When orthorhombic YHfGa₃ (Cmcm) is calculated with r2SCAN, the plasma frequency ωp is 3.44 eV, the square root of the mean-square Fermi velocity is 4.95 ×10⁵ m/s, the ρ0λ product is 21.3 ×10⁻¹⁶ Ω m², the ħω_p,min is 2.05 eV, the ħω_p (max) is 4.42 eV and the ρλ along the most favorable axis is 12.8 ×10⁻¹⁶ Ω m².
We ran r2SCAN on trigonal TiNbAs₂ (P3̄m1) and found that its plasma frequency ωp is 2.25 eV, its square root of the mean-square Fermi velocity is 2.81 ×10⁵ m/s, its ρ0λ product is 30.7 ×10⁻¹⁶ Ω m², its ħω_p,min is 1.42 eV, its ħω_p (max) is 2.56 eV and its ρλ along the most favorable axis is 24.5 ×10⁻¹⁶ Ω m².
We ran r2SCAN on rhombohedral Co₄GaGe₃ (R3) and found that its plasma frequency ωp is 2.72 eV, its square root of the mean-square Fermi velocity is 4.24 ×10⁵ m/s, its ρ0λ product is 31.9 ×10⁻¹⁶ Ω m², its ħω_p,min is 2.68 eV, its ħω_p (max) is 2.81 eV and its ρλ along the most favorable axis is 28.7 ×10⁻¹⁶ Ω m².
We ran r2SCAN on hexagonal Y₃RuGa₃Si₂ (P6̄2m) and found that its plasma frequency ωp is 2.44 eV, its square root of the mean-square Fermi velocity is 3.56 ×10⁵ m/s, its ρ0λ product is 31.3 ×10⁻¹⁶ Ω m², its ħω_p,min is 2.26 eV, its ħω_p (max) is 2.77 eV and its ρλ along the most favorable axis is 25.9 ×10⁻¹⁶ Ω m².
We ran r2SCAN on TiV2Au (P42/mmc) and found that its plasma frequency ωp is 2.37 eV, its square root of the mean-square Fermi velocity is 1.89 ×10⁵ m/s, its ρ0λ product is 18.2 ×10⁻¹⁶ Ω m², its ħω_p,min is 2.21 eV, its ħω_p (max) is 2.67 eV and its ρλ along the most favorable axis is 14.8 ×10⁻¹⁶ Ω m².
We ran r2SCAN+rVV10 on hexagonal Nb₃InBi₅ (P6/mmm) and found that its plasma frequency ωp is 3.02 eV, its square root of the mean-square Fermi velocity is 3.95 ×10⁵ m/s, its ρ0λ product is 23.9 ×10⁻¹⁶ Ω m², its ħω_p,min is 2.15 eV, its ħω_p (max) is 3.37 eV and its ρλ along the most favorable axis is 20.1 ×10⁻¹⁶ Ω m².
When orthorhombic Sc₂ZrNiIr₂Al₃ (Amm2) is calculated with r2SCAN, the plasma frequency ωp is 4.03 eV, the square root of the mean-square Fermi velocity is 3.78 ×10⁵ m/s, the ρ0λ product is 13.4 ×10⁻¹⁶ Ω m², the ħω_p,min is 2.47 eV, the ħω_p (max) is 5.86 eV and the ρλ along the most favorable axis is 7.18 ×10⁻¹⁶ Ω m².
We ran r2SCAN on Hf6CP2 (P21/c) and found that its plasma frequency ωp is 2.24 eV, its square root of the mean-square Fermi velocity is 2.62 ×10⁵ m/s, its ρ0λ product is 27.7 ×10⁻¹⁶ Ω m², its ħω_p,min is 1.85 eV, its ħω_p (max) is 2.55 eV and its ρλ along the most favorable axis is 21.3 ×10⁻¹⁶ Ω m².
We ran r2SCAN on Hf5Sn4 (P63/mcm) and found that its plasma frequency ωp is 3.08 eV, its square root of the mean-square Fermi velocity is 4.31 ×10⁵ m/s, its ρ0λ product is 23.2 ×10⁻¹⁶ Ω m², its ħω_p,min is 2.54 eV, its ħω_p (max) is 3.95 eV and its ρλ along the most favorable axis is 15.2 ×10⁻¹⁶ Ω m².
When rhombohedral CoNi₂Cu (R3̄m) is calculated with r2SCAN, the plasma frequency ωp is 7.07 eV, the square root of the mean-square Fermi velocity is 5.01 ×10⁵ m/s, the ρ0λ product is 5.96 ×10⁻¹⁶ Ω m², the ħω_p,min is 6.20 eV, the ħω_p (max) is 7.46 eV and the ρλ along the most favorable axis is 4.98 ×10⁻¹⁶ Ω m².
When orthorhombic Dy₂Ni₃Si₅ (Ibam) is calculated with r2SCAN, the plasma frequency ωp is 3.32 eV, the square root of the mean-square Fermi velocity is 5.18 ×10⁵ m/s, the ρ0λ product is 24.9 ×10⁻¹⁶ Ω m², the ħω_p,min is 2.63 eV, the ħω_p (max) is 3.69 eV and the ρλ along the most favorable axis is 20.1 ×10⁻¹⁶ Ω m².
When cubic Mg₂AgAu (Fm3̄m) is calculated with r2SCAN, the plasma frequency ωp is 8.37 eV, the square root of the mean-square Fermi velocity is 13.6 ×10⁵ m/s and the ρ0λ product is 9.64 ×10⁻¹⁶ Ω m².
When hexagonal SrIn₄Sn (P6/mmm) is calculated with r2SCAN, the plasma frequency ωp is 5.67 eV, the square root of the mean-square Fermi velocity is 9.45 ×10⁵ m/s, the ρ0λ product is 15.2 ×10⁻¹⁶ Ω m², the ħω_p,min is 3.91 eV, the ħω_p (max) is 6.37 eV and the ρλ along the most favorable axis is 12.7 ×10⁻¹⁶ Ω m².
When rhombohedral Ti₇V₆ (R3̄m) is calculated with r2SCAN, the plasma frequency ωp is 2.41 eV, the square root of the mean-square Fermi velocity is 1.55 ×10⁵ m/s, the ρ0λ product is 15.0 ×10⁻¹⁶ Ω m², the ħω_p,min is 1.42 eV, the ħω_p (max) is 2.77 eV and the ρλ along the most favorable axis is 11.8 ×10⁻¹⁶ Ω m².
When Y4BSe2S (I-4m2) is calculated with r2SCAN, the plasma frequency ωp is 3.33 eV, the square root of the mean-square Fermi velocity is 6.33 ×10⁵ m/s, the ρ0λ product is 28.8 ×10⁻¹⁶ Ω m², the ħω_p,min is 2.84 eV, the ħω_p (max) is 3.55 eV and the ρλ along the most favorable axis is 26.5 ×10⁻¹⁶ Ω m².
We ran r2SCAN on cubic Ba₂RhZrO₆ (Fm3̄m) and found that its plasma frequency ωp is 1.78 eV, its square root of the mean-square Fermi velocity is 2.04 ×10⁵ m/s, its ρ0λ product is 33.1 ×10⁻¹⁶ Ω m² and its spin polarisation of the current is -100 %.